DFT results

gaseous WCl4Br⁻, triplet, anion of: bromotetrachlorotungsten | r²SCAN-D4//ωB97X-D3(BJ) (remark: the singlet is spin-contaminated, so the true gap is probably about twice this) | singlet energy relative to the triplet (without ZPE) 0.33 eV
gaseous MoFCl2⁺, triplet, cation of: dichlorofluoromolybdenum | r²SCAN-D4//ωB97X-D3(BJ) (remark: the singlet is spin-contaminated, so the true gap is probably about twice this) | singlet energy relative to the triplet (without ZPE) 0.22 eV
gaseous WOBr3⁻, triplet, anion of: tribromooxotungsten | PBE0-D3(BJ)//ωB97X-D3(BJ) (remark: the singlet is spin-contaminated, so the true gap is probably about twice this) | singlet energy relative to the triplet (without ZPE) 0.27 eV
gaseous MoOBr⁻, triplet, anion of: bromooxomolybdenum | PBE0-D3(BJ)//ωB97X-D3(BJ) (remark: the singlet is spin-contaminated, so the true gap is probably about twice this; a ground state's spin is unsure) | singlet energy relative to the triplet (without ZPE) 0.29 eV
gaseous MoCp(NH2)2⁺, triplet, cation of: diamido(cyclopentadienyl)molybdenum | r²SCAN-D4//ωB97X-D3(BJ) (remark: a ground state's spin is unsure) | singlet energy relative to the triplet (without ZPE) 0.43 eV